Computed values

Task: estimate the r²SCAN+D3(BJ)-ATM+SOC result for a Te-on-S substitution (Te<sub>S</sub>) (site 2 of 4) in Zr<sub>2</sub>TiSnS<sub>8</sub> [P2/m, No. 10] (1/16 substitution) (remark: doubtful: it includes the strain energy of another functional's geometry).
Answer: energy of substitution 1.4 eV